Computed values

## orthorhombic Ca2In2O5 (Ima2), electron transport
r2SCAN + SOC results
Seebeck coefficient S at T = 300 K and doping concentration 1e+18 cm⁻³: -362 μV/K
Seebeck coefficient S at T = 300 K and doping concentration 1e+19 cm⁻³: -176 μV/K
Seebeck coefficient S at T = 300 K and doping concentration 1e+20 cm⁻³: -51 μV/K

## C14 Laves phase ZrRe2
PBEsol + SOC results
plasma energy ħω_p: 3.3 eV
vF,rms: 0.27 ×10⁶ m/s
logarithmic average phonon frequency ω_log: 15 meV
Allen–Dynes root-mean-square phonon frequency ω2: 17 meV
Eliashberg function moment 2∫ω α²F(ω) dω: 240 meV²
phonon energy at which the cumulative electron-phonon coupling λ(ω) reaches half its total: 15 meV

## orthorhombic Sr2ZnAs2 (Cmc2_1)
HSE06 + SOC results
electrical conductivity per relaxation time σ/τ of the undoped material at 600 K: 4.6e-05 ×10¹⁸ per Ω m s
electrical conductivity per relaxation time σ/τ of the undoped material at 900 K: 0.0034 ×10¹⁸ per Ω m s

## monoclinic BiSb7Te12 (C2/m)
r2SCAN + SOC results
remark: The undoped crystal's own electrons and holes change the coefficient by 10 μV/K or more up to 10¹⁸ per cm³ at 300 K, up to 10¹⁹ at 600 K and up to 10²⁰ at 900 K, and the second set's often at heavier doping and lower temperature too. Those values hang on the gap, and on giving electrons and holes the same relaxation time. r2SCAN usually makes a gap too narrow. In the DFT code and without spin-orbit coupling, HSE06 gives these bands a gap of 0.48 eV
electrical conductivity per relaxation time σ/τ of the undoped material at 300 K: 0.23 ×10¹⁸ per Ω m s
electrical conductivity per relaxation time σ/τ of the undoped material at 600 K: 2.3 ×10¹⁸ per Ω m s
electrical conductivity per relaxation time σ/τ of the undoped material at 900 K: 6.0 ×10¹⁸ per Ω m s

## cubic LiRhO2 (Fd-3m)
r2SCAN results
specific isochoric heat capacity cv at T = 298 K: 0.545 kJ/(kg K)

## Mg3HgO4 (Cmmm)
r2SCAN results
static εr: 19.8

## hexagonal La3Pd2CuIn3 (P-62m)
r2SCAN results
plasma energy ħω_p: 3.3 eV
vF,rms: 0.42 ×10⁶ m/s
Fermi-level density of states g(EF) summed over spin: 0.57 per eV per atom
electron-phonon coupling strength: 0.44
electron–phonon transport coupling constant λtr: 0.46
median phonon energy weighted by α_tr²F(ω)/ω: 11 meV

## orthorhombic Y2GeO5 (Pnma)
r2SCAN results
ΔE_hull: 0.0 meV per atom
cohesive energy: 6.47 eV atom⁻¹
crystal density: 5.25 g cm⁻³
experiment: Y2GeO5 (phase not stated): density 4.83 g/cm³

## orthorhombic CoPSe (Pbca)
r2SCAN + SOC results
remark: The undoped crystal's own electrons and holes change the coefficient by 10 μV/K or more up to 10¹⁹ per cm³ at 900 K, and the second set's often at heavier doping and lower temperature too. Those values hang on the gap, and on giving electrons and holes the same relaxation time. r2SCAN usually makes a gap too narrow. HSE06 gives these bands a gap of 1.45 eV
intrinsic thermopower at 600 K with a scattering rate proportional to the density of states: 167 μV/K
intrinsic thermopower at 900 K with a scattering rate proportional to the density of states: 88 μV/K

## NbS2F2 (P-1)
r2SCAN+rVV10 results
theoretical direct band gap: 1.84 eV

## cubic Mg6TiO8 (Fm-3m), 600 K
r2SCAN results
3rd-order/2nd-order force ratio in percent for thermal displacements with classical statistics: 19
percent 4-phonon contribution to τ⁻¹ of heat-carrying phonons: 9
off-diagonal contribution to lattice thermal conductivity in percent: 16

## La4N2S3 (C2/m), holes
r2SCAN + SOC results
Seebeck coefficient S at T = 300 K and doping concentration 1e+18 cm⁻³: 600 μV/K
Seebeck coefficient S at T = 300 K and doping concentration 1e+19 cm⁻³: 402 μV/K
Seebeck coefficient S at T = 300 K and doping concentration 1e+20 cm⁻³: 216 μV/K
Seebeck coefficient S at T = 300 K and doping concentration 1e+21 cm⁻³: 88 μV/K

## monoclinic Sr2InHfO6 (P2_1/c)
r2SCAN results
remark: without LO-TO splitting
maximum zone-center phonon frequency (no LO-TO splitting): 731 cm-1

## monoclinic Zr2TiSnO8 (P2)
r2SCAN results
remark: signs depend on the cell's orientation
second harmonic generation (SHG) coefficient d22: 3.42 pm/V
second harmonic generation (SHG) coefficient d23: 2.08 pm/V
second harmonic generation (SHG) coefficient d14: -0.45 pm/V
second harmonic generation (SHG) coefficient d16: 0.22 pm/V

## tetragonal Na4IrO4 (I4/m)
r2SCAN results
√⟨u_c²⟩ of Na at 298 K: 0.110 Å
u_rms of Na perpendicular to c at 298 K: 0.110 Å
√⟨u_c²⟩ of Ir at 298 K: 0.079 Å
u_rms of Ir perpendicular to c at 298 K: 0.080 Å
√⟨u_c²⟩ of O at 298 K: 0.112 Å
u_rms of O perpendicular to c at 298 K: 0.091 Å

## orthorhombic BaTm2S4 (Pnma)
r2SCAN+rVV10 results
rms atomic displacement of barium per Cartesian direction at 0 K: 0.038 Å
rms atomic displacement of thulium per Cartesian direction at 0 K: 0.034 Å
rms atomic displacement of sulfur per Cartesian direction at 0 K: 0.051 Å